Calculated properties

crystal; space group; theory; remark; E_f [eV per atom]; observed
MgS3Y2; P-3m1; SCAN; doubtful: it includes the strain energy of another functional's geometry; -2.09; -
GeLiNO; R3m; rSCAN; doubtful: it includes the strain energy of another functional's geometry; -1.24; -
In2AlGaP2Sb2; Pm; r2SCAN; -; -0.30; -
AlSeTe3TlZn; P1; PET-OMAD-S (machine-learned potential); -; -0.33; -
KBeP; P-6m2; PBEsol; -; -0.43; -
Co3Mn2Ni3Pt3W; P-1; HSE06; -; -0.35; -
B4InP4Sb; Imm2; HSE06; doubtful: it includes the strain energy of another functional's geometry; -0.02; -
Ba2In2O5; I-42m; RPA@r2SCAN; -; -2.28; -
RbK2Cu3Cl6; C2/m; PBEsol; -; -1.18; -
MgSe2Zn; I-42d; PET-OMat-S (machine-learned potential); -; -0.97; -
Al4SSe5; P1; PBEsol; -; -0.85; -
Zn4CuSi; P4/mmm; HSE06; -; 0.10; -
Al3GaO4P4Zn4; P1; PBEsol; -; -1.02; -
Pt5V; P4/mmm; r2SCAN+rVV10; doubtful: it includes the strain energy of another functional's geometry; -0.29; -
AuAg; Pmmn; mBEEF; -; -0.05; Ag0.5Au0.5 (alloy, Fm-3m): formation enthalpy -0.95 kcal/mol, or -0.0412 eV/atom (solid solution)
Mo6AlSn; Pm-3; r2SCAN; -; -0.10; -
Cd2SSe2TeZn2; Cm; HSE06; -; -0.75; -
ReSSe; P3m1; optB86b-vdW; doubtful: it includes the strain energy of another functional's geometry; -0.24; -
CuKLi4O2Se; P4/mmm; SCAN; doubtful: it includes the strain energy of another functional's geometry; -1.37; -
Ga2Ru3Zn; P4/mmm; LDA; doubtful: it includes the strain energy of another functional's geometry; -0.15; -
CsSr2F5; I4/mmm; PET-MAD-S 1.6 (machine-learned potential); -; -3.77; -
BeBr3Cs; Cmc2_1; r2SCAN; -; -1.68; -
AgHg2InS3Se; Cm; PBEsol; -; -0.31; -
Mg3Rh4ZnZr4; I4mm; HSE06; -; -0.65; -